DFT results

Crystal, System, Functional, Remark, ΔE_stack (reference: AbbA BcA) [meV per unit cell], Distance from the top atomic plane of the lower layer to the bottom atomic plane of the upper layer [angstrom]
parallel bilayer of HfSe2 on GaSe midway between AbbA BcA and AbbA CaB stacking, "site letters run upward, cations lowercase and anions uppercase, layers constrained to equal in-plane lattice constants", rev-vdW-DF2, not checked against measurements; sensitive to the choice of valence shells, 20.39, 3.253